DFT results

reaction Ru(EtCp)(dmpd)* → Ru(EtCp)* + dmpd* on Ru(10-15) precovered with 11.8 H per nm², 1.69 nm² cell, dmpd: 2,4-dimethylpentadienyl
functional: rev-vdW-DF2
Ru-C separation at the saddle point for the dissociating bond: 2.52 Å
abs(ν_imag) at the TS, rigid slab: 68 1/cm
net atomic Bader charges summed over the adsorbate in the transition state: 0.04 e
zero-point energy correction to the forward activation energy: -0.03 eV